Computed values

formula	space group	functional	remark	lowest optical phonon at the zone centre (negative if imaginary) [cm⁻¹]
VNbN2	No. 156	MACE-MPA-0 (machine-learned potential)	doubtful: it relaxed to a cell whose proportions differ from the given one's by over 8%	107.7